{"compound": "perovskite CaTiO3 with 1 Sn for Ti in 8 formula units", "system": "stress-free", "method": "DFT-LDA", "remark": "not checked against measurements", "relative energy ΔE referenced to 0.875 perovskite CaTiO3 and 0.125 perovskite CaSnO3 [meV per formula unit]": 24.7}